PBEsol ΔSCF on r2SCAN+rVV10 geometries run on α-quartz SiO2(10-10) with 7.6 vicinal ≡Si-OH per nm², Cl atom (bonded to Hf; 2.3 Å above the adsorbate-free surface's top heavy atom; one of 3 alike) of intact adsorbed HfCl4, coverage 0.76 per nm² (remark: its lab check passed, but had no case like this) finished: BE(Cl 2p3/2) relative to E_vac of the surface prior to adsorption (single-line experimental calibration) = 204.95 eV
HSE06 ΔSCF on r2SCAN+rVV10 geometries run on am-HfO2 with a surface OH concentration of 6.7 per nm², Cl atom (bonded to Si; one of 2 alike) of intact adsorbed SiCl2, coverage 0.84 per nm² (remark: its lab check passed, but had no case like this; one small patch, and a learned potential made the glass; a bond of the surface opens) finished: BE(Cl 2p3/2) relative to E_vac of the surface prior to adsorption (single-line experimental calibration) = 202.90 eV
PBEsol ΔSCF on r2SCAN+rVV10 geometries run on hydrogen-passivated Ge(100)-2×1 surface with a single H on every dimer atom, Cl atom (in Cl2MoO2; bonded to Mo; one of 2 alike) of reacted MoO2Cl2 (inserted into a surface Ge-Ge bond), coverage 0.78 per nm² (remark: its lab check passed, but had no case like this; other products may be lower; less sure, as electrons probably drifted into a level that the hole pulls down) finished: BE(Cl 2p3/2) relative to E_vac of the surface prior to adsorption (single-line experimental calibration) = 202.89 eV
r2SCAN ΔSCF on r2SCAN+rVV10 geometries run on am-Al2O3 with a surface OH concentration of 7.2 per nm², Cl atom (in Cl3Ti; bonded to Ti; one of 3 alike) of the adsorbed product of the step O-H* + TiCl4 → O-TiCl3* + HCl, coverage 0.90 per nm² (remark: its lab check passed, but had no case like this; one small patch, and a learned potential made the glass; the surface is metastable, as it has a lower form; the product may have lower forms) finished: BE(Cl 2p3/2) relative to E_vac of the surface prior to adsorption (single-line experimental calibration) = 204.18 eV
PBEsol ΔSCF on r2SCAN+rVV10 geometries run on bare Cu(111), Cl atom (bonded to 3 Cu of the surface) of the adsorbed product of the step AlCl3 → AlCl2* + Cl*, coverage 1.14 per nm² (remark: its lab check passed, but had no case like this; the product may have lower forms) finished: Cl 2p3/2 core-level binding energy (CLBE, Fermi-level reference, aligned to one measured peak) = 198.38 eV
r2SCAN ΔSCF on r2SCAN+rVV10 geometries run on Ir(111)-(2×2)-O (θ = 1/4, fcc sites), Cl atom (bonded to Ge; 4.0 Å above the adsorbate-free surface's top heavy atom) of intact adsorbed GeCl4, coverage 0.98 per nm² (remark: its lab check passed, but had no case like this; at best metastable, as a reacted form is lower) finished: Cl 2p3/2 core-level binding energy (CLBE, Fermi-level reference, aligned to one measured peak) = 198.04 eV
RPBE ΔSCF on r2SCAN+rVV10 geometries run on bare Rh(111), Cl atom (bonded to Ga) of intact adsorbed GaCl3, coverage 1.01 per nm² (remark: its lab check passed, but had no case like this; at best metastable, as a reacted form is lower; a charge-transfer final state, so the main line may lie higher) finished: Cl 2p3/2 core-level binding energy (CLBE, Fermi-level reference, aligned to one measured peak) = 197.98 eV